Simulation summary

LDA run on AlIn2As3 (Imm2) finished: harmonic average of the effective mass of holes over crystal directions = 0.069 m_e